According to r2SCAN, Cu5CrF8 [R-3m] has a net magnetic moment μ of 0.21 μB per atom.